Simulation summary

Si(100)-(2×1), with one F on each dimer atom, N atom (in H8NSi3; bonded to 3 Si) of reacted trisilylamine (split into FH8NSi3 (with F from the slab, with no bond to the surface) and H (on Si)), coverage 0.85 per nm² by r2SCAN+rVV10 (remark: other products may be lower) => d_min(N–Si) 1.71 Å, length of the longest nitrogen–silicon bond 1.75 Å, vertical offset Δz from the highest non-H atom of the pre-adsorption surface 2.0 Å
the reaction Mo(C6H6)2* → Mo(C6H6)* + C6H6* on Mo(321) by r2SCAN+rVV10//rev-vdW-DF2 (remark: this method puts whole depositions too far uphill; an adsorbate's ring lies on the surface, and has nearly left its metal) => surface reaction energy ΔE, each adsorbate in its own cell -0.81 eV
amorphous gallium zinc oxide with an atomic Ga:Zn ratio of 2:1, O atom (bonded to 2 Ga and 1 Zn; 2.85 Å from the defect) at interstitial H (charge -1; as a hydroxyl; nearest metals Ga at 2.4 Å, Zn at 2.6 Å, Zn at 2.7 Å, Zn at 3.1 Å and Ga at 3.2 Å) by DFT (r2SCAN) (remark: not checked against measurements; a learned potential made the glass; metals trap two of the electrons; without the cell's charged background, about 0.2 eV higher per unit of positive charge; with the core hole its sign may differ) => O 1s BE shift (initial state only) vs. mean O BE of the defect-free film 0.03 eV, initial-state O 1s core-level binding energy shift relative to the same atom in the defect-free structure 0.03 eV
HfS2 (P-3m1) with Ta on 2.08% of the Hf sites (3.1×10²⁰ cm⁻³), bulk layered crystal, periodic array of neutral dopants, at the undoped r2SCAN+rVV10 lattice, no spin-orbit coupling by TASK on r2SCAN+rVV10 geometries (remark: not checked against measurements; other states lie between the host-like edges) => computed Δ(E_C − E_V) on doping for the host-like band edges -0.032 eV
loss of the neutral acac ligand on electron-impact ionization of Mg(OH)(acac) vapor, giving Mg(OH)⁺ and 2 e⁻, acac: acetylacetonato by r2SCAN-D4//ωB97X-D3(BJ) (remark: not checked against measurements) => reaction threshold energy from thermochemistry at 0 K 12.52 eV
bare Cu(100), O atom (in CO; bonded to C) of the adsorbed product of the step CoCp(CO)2 → Co(C5H5)(CO)* + CO*, coverage 0.99 per nm² by r2SCAN ΔSCF on r2SCAN+rVV10 geometries (remark: not checked against measurements; the product may have lower forms) => E_B(O 1s) plus adsorbate-free surface work function, minus E_B of O bonded to C in gaseous CoCp(CO)2 -3.29 eV, initial-state part of the O 1s shift (relative to O bonded to C in gaseous CoCp(CO)2, after adding the adsorbate-free surface's work function) 0.25 eV, final-state (screening) part of the O 1s shift (relative to O bonded to C in gaseous CoCp(CO)2, after adding the adsorbate-free surface's work function) -3.54 eV
crystalline LaCl₃ (P63/m), etch reaction LaCl3(s) + 2 HI(g) → LaClI2(g) + 2 HCl(g) by ωB97M-V//r2SCAN+rVV10 (remark: only r2SCAN+rVV10 has a lab check's verdict) => overall energy of reaction per atom etched 3.87 eV
[WO₂Cl(OH)₃]²⁻(aq) + H⁺(aq) + e⁻ ⇌ [WOCl(OH)₄]²⁻(aq) by ωB97M-V/SMD//B3LYP-D4 with no outer waters (remark: this method missed its lab check; the method's mean absolute error on like measurements is 0.49 V) => standard reduction potential on the SHE scale -0.54 V
amorphous indium gallium oxide with an atomic In:Ga ratio of 1:2, Ga atom (with a share of the trapped electrons; neighbours O at 1.89, 1.91 and 2.04 Å; nearest metal In at 2.59 Å; 2.1 Å from the defect) at an O vacancy (charge 0; the missing O was bonded to 3 In and 1 Ga; nearest metals In at 1.7 Å, Ga at 2.1 Å, In at 2.3 Å, In at 2.4 Å and Ga at 3.0 Å) by DFT (r2SCAN) (remark: a learned potential made the glass) => change in atomic-sphere s occupancy Δn_s (same atom, with the defect minus without) 0.15
reaction AlH(N(CH3)2)2* → AlH(N(CH3)2)* + N(CH3)2* on Al-terminated Ni2Al3(10-11) by RPBE//rev-vdW-DF2 => activation energy (E_a) relative to the adsorbed reactant state 0.69 eV, transition-state energy relative to the gas-phase reactant -1.15 eV
amorphous In-Ga-Zn oxide (In:Ga:Zn = 4:1:1), In atom (bonded to 6 O at 2.08 to 2.39 Å), defect-free, quenched sample 5 by HSE06 on r2SCAN geometries (remark: such values missed their lab check, which had only other elements; a learned potential made the glass) => C_Q (e²qQ/h) of ¹¹⁵In 193 MHz
hydroxylated hexagonal La2O3(0001), with 10.0 OH per nm², reaction O-H* + TiCl4 → O-TiCl3* + HCl (first ligand exchange), 1.20 nm² cell by RPBE//r2SCAN+rVV10 (remark: not checked against measurements) => reaction energy from separated reactants to separated products -0.86 eV, energy of reaction from isolated reactants to isolated products, at the best site identified -0.97 eV, reaction energy to the adsorbed product state, referenced to the separated reactants, before desorption -0.89 eV, desorption energy E_des (gaseous product) 0.03 eV